Simulation summary

## zinc-blende GaSb, hydrogen incorporated on the antimony sublattice (HSb)
r2SCAN+rVV10 results
r_min(H–Ga), charge state q = +2: 1.56 Å
Δr(H) from the lattice site, q = +2: 0.96 Å
r_min(H–Ga), charge state q = 0: 1.65 Å
Δr(H) from the lattice site, q = 0: 0.97 Å
r_min(H–Ga), charge state q = -2: 1.66 Å
Δr(H) from the lattice site, q = -2: 1.18 Å